Simulation summary

## InGaZnO4 in a low-density amorphous state at 4.75 g/cm³, O atom (bonded to 3 In and 1 Ga at 1.94 to 2.24 Å), quenched sample no. 5, free of defects
LAK on r2SCAN geometries results
remark: such values missed their lab check; a learned potential made the glass; the sign means little, as η is near 1
¹⁷O quadrupole coupling constant (C_Q): 2.20 MHz

## dissociation of adsorbed N2H4 into adsorbed NH2NH and H on NH-precovered Ir(111) (7.8 NH per nm²), periodic surface cell of 1.03 square nanometres
rev-vdW-DF2 results
remark: this method missed its lab check on clean surfaces' barriers; any barrier to entering the layer is left out
apparent activation energy relative to the gas-phase reactant: 0.12 eV

## isolated neutral Al–S atom pair, lowest state found, V(r)/(Z_1Z_2e²/4πε_0r)
scalar-relativistic r2SCAN results
remark: not checked against measurements
screening function at an interatomic distance of 0.4 Å: 0.136
screening function at an interatomic distance of 0.45 Å: 0.116
screening function at an interatomic distance of 0.5 Å: 0.0948
screening function at an interatomic distance of 0.6 Å: 0.0642
screening function at an interatomic distance of 0.7 Å: 0.0451
screening function at an interatomic distance of 0.8 Å: 0.0329

## the gas-phase dissociation C6H5F → C6H4F (SMILES Fc1[c]cccc1) + H, parent molecule: fluorobenzene
ωB97M-V//ωB97X-D3(BJ) results
remark: not checked against measurements
bond dissociation energy D_0: 4.94 eV

## Cl substituting for Al at the metastable Σ5 (310)[001] symmetric tilt grain boundary in θ-CuAl2, solute concentration at the boundary of 1 atom/0.91 nm²
r2SCAN results
remark: not checked against measurements; a lower structure may exist
Rice-Wang change in work of separation per solute atom, solute at its most stable site on either fracture surface (negative if embrittling): -1.46 eV
change in the Griffith work of interfacial separation due to the solute (most stable site on either fracture surface): -0.26 J/m²
segregation energy at the free surface for the solute in its preferred site on either fracture surface, zero at a substitutional site in bulk CuAl2 (negative = segregates): -3.33 eV

## F_O in amorphous In-Ga-Zn-O (In:Ga:Zn = 4:1:1), fourfold-coordinated O site, originally 1.98 Å from Ga, 2.05 Å from Zn, 2.11 and 2.21 Å from two In, Fermi level at the bottom of the conduction band, ½F2 and ½O2 as references
r2SCAN results
remark: a learned potential made the glass; not checked against measurements; one site in one model; may include the glass's own relaxation; in a larger cell the conduction band may take its electrons
energy of formation for charge state -1: 0.60 eV

## gaseous CoCl2(OH2), name: aquadichlorocobalt
ωB97X-D3(BJ) results
Co Hirshfeld charge: 0.39 e
minimum Hirshfeld charge on a single Cl atom: -0.32 e
maximum Cl partial atomic charge (Hirshfeld): -0.31 e
Hirshfeld charge on the aqua ligand: 0.23 e
Hirshfeld atomic spin population of cobalt: 2.73
lowest integrated spin density on a single Cl atom (Hirshfeld partitioning): 0.10

## β-Si3N4(0001) with 6.0 NH2 and 6.0 NH per nm², Cl atom (bonded to Hf) of intact adsorbed HfCl4, coverage 0.67 per nm²
r2SCAN ΔSCF on r2SCAN+rVV10 geometries results
remark: its lab check passed, but had no case like this
BE(Cl 2p3/2) relative to E_vac of the surface prior to adsorption (single-line experimental calibration): 202.94 eV

## wurtzite-type GaN with magnesium substituted on 16.7% and zirconium on 16.7% of the cation sites, (0001) layer biaxially strained by 0%, one quasi-random Ga32Mg8Zr8N48 structure, one polar domain
r2SCAN results
remark: the same calculation in r2SCAN+rVV10 missed its lab check
clamped-film piezoelectric coefficient d33,f along the film normal: 6.97 pm/V

## transition state of the gas-phase protolysis Rh(C2H4)2Cp + HI → Rh(C2H4)2I + CpH, reaction path with spin multiplicity 1
ωB97X-D3(BJ) results
length of the developing hydrogen–carbon bond: 1.28 Å
Mayer bond order between the bond-forming H and C atoms: 0.53

## aqueous cleavage of the B-O bond of [B(OH)F2-OSiH3]⁻ (a cluster model of borosilicate glass) by HF with H3O⁺, 3 further explicit waters, etchant at 1 mol/L, its parts already together, dissociative path
LC-ωPBE-D3(BJ)/SMD//B3LYP-D4 results
remark: this method missed its lab check; no saddle was found, so a constrained structure stands in for it
Gibbs free energy of TS2 (B–F bond formation with H transfer) relative to the separated reactants at 25 °C: 46.2 kJ/mol

## sapphire (Al2O3), Co interstitial defect, spin magnetic moments of 1 and 0 μB in charge states 0 and -1, respectively
DD-r2SCAN results
remark: one charge is never the lowest (negative U); a lower electronic state was found; one vibration describes it poorly; such values missed their lab check
electron–phonon coupling strength (Huang–Rhys factor) in charge state 0, from the geometry of charge state -1: 50
effective harmonic phonon energy of the q = 0 potential energy curve in the 0/-1 configuration coordinate diagram: 37 meV
electron–phonon coupling strength (Huang–Rhys factor) in charge state -1, from the geometry of charge state 0: 61
effective harmonic phonon energy of the q = -1 potential energy curve in the 0/-1 configuration coordinate diagram: 38 meV
emission bandwidth at 0 K for hole capture by a center of charge -1: 0.54 eV

## amorphous multicomponent oxide with In, Ga and Zn cations in a mole ratio of 2:1:2, In atom (bonded to 5 O; to 6 O without the defect; 2.54 Å from the defect) at an O vacancy (charge 0; the missing O was bonded to 3 In; nearest metals In at 1.8 Å, In at 1.9 Å, In at 2.5 Å, In at 3.2 Å and Zn at 3.5 Å)
LAK on r2SCAN geometries results
remark: such values missed their lab check, which had only other elements; a learned potential made the glass
C_Q (e²qQ/h) of ¹¹⁵In: -312 MHz

## ζ-Nb2O5, As interstitial defect
r2SCAN with HSE06 band edges results
remark: a lower state may be missing; an unsure finite-size correction; the host's gap is unsure
ε(3+/5+) − E_v: 2.95 eV
E_c − ε(3+/5+): 1.11 eV

## aqueous cleavage of the Si-O bond of Si(OSi(OH)3)(OH)2-OSi(OH)3 (a cluster model of SiO2) by OH⁻, explicit solvation by 3 further H2O, 1 mol dm⁻³ etchant, by an associative mechanism
LC-ωPBE-D3(BJ)/SMD//B3LYP-D4 results
remark: this method missed its lab check
Gibbs free energy of association of the separated reactants into the reactant complex at 25 °C: -37.8 kJ/mol
G(TS1) − G(separated reactants) for Si–O bond formation with H transfer at 25 °C: 9.8 kJ/mol
Gibbs free energy change for forming the intermediate adduct from the separated reactants at 25 °C: -1.7 kJ/mol
Gibbs free energy of TS2 (Si–O bond cleavage) relative to the separated reactants at 25 °C: 19.2 kJ/mol
G(product complex) − G(separated reactants) at 25 °C: -20.9 kJ/mol

## C_Se in free-standing monolayer 2H-MoSe2
r2SCAN+rVV10+SOC results
remark: such values missed their lab check
ε(−/0) − E_v: 1.08 eV
E_c − ε(−/0): 0.38 eV
ε(0/-1) vs. vacuum: -4.40 eV
ε(2−/−) − E_v: 2.05 eV
E_c − ε(2−/−): -0.59 eV
ε(-1/-2) vs. vacuum: -3.43 eV

## an adlayer of CH3 on Al/Ir-terminated IrAl(110), 1.02 nm² cell
optB88-vdW//rev-vdW-DF2 results
remark: not checked against measurements; the surface itself rearranges; at best metastable in rev-vdW-DF2; a forced packing, past saturation
mean adsorption energy per adsorbate at 13.7 per nm² (negative values mean binding): -0.92 eV

## clean (0001) surface of ruthenium, reaction [C4H9S]* + AlCl3 → Cl* + [C4H9S]AlCl2* at a full inhibitor layer of butanethiol (bound by BuSH → C4H9S* + ½ H2; 5.7 per nm²), less one molecule per cell,, A = 1.57 nm², P = 10 Pa
transition-state theory on rev-vdW-DF2//r2SCAN+rVV10 results
remark: not checked against measurements; a higher saddle may lie on the way; an unconfirmed saddle; with estimated vibrations
k_B T² d ln k/dT for the reaction from the adsorbed state at 250 °C: 0.72 eV
log10 k_fwd (k_fwd in s⁻¹, adsorbed reactant) at 250 °C: 6.2
log10 of the back-reaction rate constant in s⁻¹ at 250 °C: 12.6
log10 of the gross forward rate per site in s⁻¹ at 250 °C, not corrected for the reverse reaction: 4.3

## adsorbed BH2OH on Mo(110)
optB88-vdW//rev-vdW-DF2 results
remark: the same calculation in rev-vdW-DF2 missed its lab check
E_ad (negative = bound): -2.05 eV
formation energy relative to BH3(g), H2O(g) and H2(g): -3.50 eV

## reaction Mo((CH3)3CN)N* → MoN* + (CH3)3CN* on Mo/N-terminated β-Mo2N(001)
harmonic transition-state theory on rev-vdW-DF2 results
remark: this method missed its lab check on barriers
log10 of the reverse rate constant in s⁻¹ at 300 °C, per site at unit coverages: 8.1

## isolated neutral Te–Pb atom pair, head-on impact, CM-frame energies, lowest electronic state obtained
scalar-relativistic r2SCAN results
remark: not checked against measurements
distance of closest approach r_0 at E = 300 eV: 1.049 Å
distance of closest approach r_0 at E = 1000 eV: 0.786 Å
distance of closest approach r_0 at E = 3000 eV: 0.576 Å

## BN [F-43m], P on B's site
G₀W₀@r2SCAN + r2SCAN relaxation energies results
remark: the host's gap may be too narrow; not converged with the cell's size; not checked against measurements
ε(0/+) − E_v: 4.83 eV

## zinc-blende AlAs [No. 216], Pd interstitial defect
HSE06 results
remark: a lower state may be missing; this method missed its lab check on levels
0–0 transition energy for electron capture starting from charge state +1: 1.85 eV
Franck-Condon shift d_FC for capture of an electron by a center of charge +1: 0.32 eV
luminescence band maximum for radiative capture of an electron by the defect with charge +1: 1.53 eV
luminescence band width at 300 K for capture of an electron by the defect with charge +1: 0.32 eV

## the reaction cyclo[CH2CH2CHCHCH]* → CpH* + H* on Hf/N-terminated HfN(100)
rev-vdW-DF2 results
remark: this method missed its lab check; the program warned about an electronic state
forward activation barrier from the adsorbed reactant: 1.14 eV